compound, system, method, remark, result
Si(100)(2×1) with two H atoms per dimer (one on each Si), "etch step (*Si)2(*SiH)SiF + HF(g) + H2O(g) → (*Si)2SiF2 + *SiH2 + H2O(g) (HF breaking the Si-Si dimer bond, with H2O as the proton's relay; doped with P; P in place of a subsurface Si, two bonds from the site), 1.18 nm² cell", r²SCAN+rVV10, "a state is metallic, and so sensitive to the k-mesh; the saddle covers only part of the step", Si-F distance at the transition state (a bond that the reaction forms) 1.67 Å; O-H distance at the transition state (a bond that the reaction forms) 1.01 Å; Si-H distance at the transition state (a bond that the reaction forms) 2.06 Å; scissile F–H bond length in the transition structure 1.55 Å; scissile O–H bond length in the transition structure 1.06 Å; scissile Si–Si bond length in the transition-state geometry 3.21 Å
amorphous SiO2 with 4.1 OH per nm², "etch step (*O)3SiF + PF3(g) → (*O)2SiF2 + *OPF2 (PF3 breaking the Si-O back bond), at the Si that starts bonded to F at 1.58, O at 1.60, O at 1.61 and O at 1.63 Å, whose 1.63 Å bond breaks, 1.45 nm² cell", r²SCAN+rVV10, "one patch of a glass that a learned potential made; one site of one small amorphous model; the reference surface relaxed to a lower form; the surface is metastable, as it has a lower form", Si-F distance at the transition state (a bond that the reaction forms) 1.82 Å; O-P distance at the transition state (a bond that the reaction forms) 2.07 Å; scissile F–P bond length in the transition structure 1.95 Å; scissile Si–O bond length in the transition structure 1.77 Å